First-principles data

The Be_Zn defect in stannite-type CZTS (1 out of 4) was studied in HSE06, where its calculated largest spacing between adjacent energy levels near the Fermi level equals 1.199 eV and its calculated E_LUMO − E_HOMO equals 1.199 eV.
A neutral Ni vacancy in CaNi2SiAs in I4mm (25-atom cell, from the pure elements) was studied in HSE06 (remark: doubtful: it includes the strain energy of another functional's geometry), where its formation energy equals 1.26 eV.
Within r2SCAN+D3(BJ)-ATM, the V_Y⁰ defect in Y-Ga-Al compound YGa₃Al₂ in P3̄m1 (36-atom simulation cell) (remark: doubtful) is found to have a density of states within about 0.4 eV of the Fermi energy of 0.367 states/eV per atom.
Within HSE06, the (101) surface of Mg3Au2Zn in P4/mmm (9.4 Å film) is found to have a density of states within about 0.2 eV of the Fermi energy of 0.333 states/eV per atom.